r2SCAN+rVV10 gives Y-doped monoclinic ZrO₂ (P21/c) with Y on 6.25% of cation sites and charge-compensating vacancies on 1.56% of O sites (clamped to the polar phase's (001) plane at 0% biaxial strain, in its own lowest orientation, one quasi-random Zr30Y2O63 cell) a mean Bader charge on Y atoms of 2.24 e, a mean Bader charge on Zr atoms of 2.68 e and a mean Bader charge on O atoms of -1.35 e.
r2SCAN+rVV10 predicts that nonpolar orthorhombic Pbcn HfO₂ co-doped with 12.5 cat.% Y and 6.25 cat.% Ge and charge-compensated by vacancies on 3.12% of the oxygen sites (stress-free, one quasi-random Hf26Y4Ge2O62 cell) has a mean Bader charge on Y atoms of 2.23 e, a mean Bader charge on Hf atoms of 2.73 e, a mean Bader charge on Ge atoms of 2.50 e and a mean Bader charge on O atoms of -1.37 e.
r2SCAN+rVV10 gives 6.25 cat.% Y + 6.25 cat.% Gd co-doped tetragonal ZrO₂ (P42/nmc) with compensating O vacancies on 3.12% of O sites (stress-free, one quasi-random Zr28Y2Gd2O62 cell) a mean Bader charge on Y atoms of 2.26 e, a mean Bader charge on Zr atoms of 2.69 e, a mean Bader charge on Gd atoms of 2.23 e and a mean Bader charge on O atoms of -1.36 e.
r2SCAN+rVV10 predicts that antipolar orthorhombic (Pbca) ZrO2 with Y on 12.5% of the cation sites and compensating vacancies on 3.12% of the O sites, with the dopants filling adjacent cation planes in turn, normal to the polar phase's c axis (stress-free, Zr28Y4O62 cell) has a mean Bader charge on Y atoms of 2.25 e, a mean Bader charge on Zr atoms of 2.68 e and a mean Bader charge on O atoms of -1.36 e.
r2SCAN+rVV10 gives monoclinic (P21/c) Hf₀.₅Zr₀.₅O₂ with Y on 6.25% and Gd on 6.25% of cation sites and compensating vacancies on 3.12% of O sites (stress-free, one quasi-random Hf14Zr14Y2Gd2O62 cell) a mean Bader charge on Y atoms of 2.24 e, a mean Bader charge on Hf atoms of 2.71 e, a mean Bader charge on Zr atoms of 2.67 e, a mean Bader charge on Gd atoms of 2.20 e and a mean Bader charge on O atoms of -1.36 e.
r2SCAN+rVV10 gives monoclinic Y:HfO₂ (space group P21/c) with 6.25% Y on the cation sublattice, 1.56% compensating vacancies on the O sublattice and sequential dopant filling of adjacent cation layers perpendicular to the polar phase's c axis (stress-free, Hf30Y2O63 cell) a mean Bader charge on Y atoms of 2.21 e, a mean Bader charge on Hf atoms of 2.72 e and a mean Bader charge on O atoms of -1.37 e.
r2SCAN+rVV10 predicts that antipolar orthorhombic (Pbca) ZrO2 with Y on 12.5% of the cation sites, Si on 6.25% of the cation sites and compensating vacancies on 3.12% of the O sites (stress-free, one quasi-random Zr26Y4Si2O62 cell) has a mean Bader charge on Y atoms of 2.26 e, a mean Bader charge on Zr atoms of 2.68 e, a mean Bader charge on Si atoms of 3.30 e and a mean Bader charge on O atoms of -1.38 e.
r2SCAN+rVV10 predicts that Hf₀.₅Zr₀.₅O₂ in the antipolar Pbca structure, dual-substituted on the cation sublattice with 6.25% Y and 6.25% Ta (stress-free, one quasi-random Hf14Zr14Y2Ta2O64 cell) has a mean Bader charge on Y atoms of 2.25 e, a mean Bader charge on Hf atoms of 2.73 e, a mean Bader charge on Zr atoms of 2.69 e, a mean Bader charge on Ta atoms of 3.04 e and a mean Bader charge on O atoms of -1.35 e.
r2SCAN+rVV10 predicts that Y/Nb co-substituted Pca2₁ HfO₂ (Y on 6.25% of cation sites, Nb on 6.25% of cation sites) (stress-free, one quasi-random Hf28Y2Nb2O64 cell) has a mean Bader charge on Y atoms of 2.25 e, a mean Bader charge on Hf atoms of 2.73 e, a mean Bader charge on Nb atoms of 2.88 e and a mean Bader charge on O atoms of -1.35 e.
r2SCAN+rVV10 predicts that orthorhombic antipolar ZrO₂ (space group No. 61, Pbca) containing yttrium on 12.5% of its cation sites and charge-balancing oxygen vacancies on 3.12% of its O sites (stress-free, one quasi-random Zr28Y4O62 cell) has a mean Bader charge on Y atoms of 2.25 e, a mean Bader charge on Zr atoms of 2.68 e and a mean Bader charge on O atoms of -1.36 e.
r2SCAN+rVV10 predicts that the tetragonal (P42/nmc) phase of Hf₀.₅Zr₀.₅O₂ doped with Y on 12.5% of cation sites, with 3.12% of the O sites vacant for charge compensation (clamped to the polar phase's (001) plane at +2% biaxial strain, in its own lowest orientation, one quasi-random Hf14Zr14Y4O62 cell) (remark: the tetragonal cell is distorted, and is tetragonal only on average) has a mean Bader charge on Y atoms of 2.27 e, a mean Bader charge on Hf atoms of 2.72 e, a mean Bader charge on Zr atoms of 2.68 e and a mean Bader charge on O atoms of -1.37 e.
r2SCAN+rVV10 predicts that yttrium- and fluorine-doped tetragonal ZrO₂ (space group P42/nmc) with Y on 12.5% of the cation sites and F on 6.25% of the anion sites (stress-free, one quasi-random Zr28Y4O60F4 cell) has a mean Bader charge on Y atoms of 2.28 e, a mean Bader charge on Zr atoms of 2.70 e, a mean Bader charge on O atoms of -1.35 e and a mean Bader charge on F atoms of -0.82 e.